formula & symmetry & system & functional & result \\
\hline
Ba2PtZn3Ga4 & P-4m2, #115 & Al at the Pt position, 1-in-4 replacement & r²SCAN & lattice parameter a 4.457 Å; unit-cell parameter c 11.00 Å; ⟨dNN⟩ (dopant site, 4-fold coordination) 2.669 Å; relative change in mean atomic volume 0.412 % \\
Nb8FeS9 & R3m, #160 & well-separated dopants & r²SCAN & lattice parameter a 9.894 Å; unit-cell parameter c 19.82 Å; shortest Fe–Fe distance 3.513 Å \\
Sc5Te3 & P63/mcm, #193 & Mo at the Sc position (5-fold site), 1-in-20 replacement & r²SCAN & lattice parameter a 8.524 Å; unit-cell parameter c 5.770 Å; ⟨dNN⟩ (dopant site, 5-fold coordination) 2.838 Å; relative change in mean atomic volume -0.943 % \\
CuAl3P2Se2 & P-4m2, #115 & Sn at the P position, 1-in-8 replacement & r²SCAN & lattice parameter a 3.914 Å; unit-cell parameter c 11.27 Å; ⟨dNN⟩ (dopant site, 4-fold coordination) 2.571 Å; relative change in mean atomic volume 2.457 % \\
Ti2GaC MAX phase & P63/mmc & B substituting for C, 1 in 8 & r²SCAN & lattice parameter a 3.078 Å; unit-cell parameter c 13.39 Å; ⟨dNN⟩ (dopant site, 6-fold coordination) 2.153 Å; relative change in mean atomic volume 0.908 % \\
Bi4V2O11 & P-1, #2 & - & HSE06 & lattice parameter a 5.743 Å; b-axis lattice constant 5.751 Å; unit-cell parameter c 8.255 Å \\
IrPtSn4 & P4/mmm, #123 & Cu at the Ir position, 1-in-4 replacement & r²SCAN & lattice parameter a 4.534 Å; unit-cell parameter c 6.443 Å; ⟨dNN⟩ (dopant site, 8-fold coordination) 2.784 Å; relative change in mean atomic volume 0.449 % \\
LaAgF4 & P4/mmm, #123 & - & HSE06 & lattice parameter a 4.075 Å; unit-cell parameter c 5.900 Å; density 5.470 g cm⁻³; average nearest-neighbor distance 2.461 Å; closest atom–atom distance 2.432 Å \\